DFT results

## Mg$_6$SSe$_5$ (C2/m), (010) facet, 17.2 Å slab
DFT (r2SCAN) results
CBM depth below vacuum: 3.40 eV

## Zn3S2Se (P3m1), (11-20) surface, 3.9 Å film
PBEsol+D3(BJ) results
CBM depth below vacuum: 3.31 eV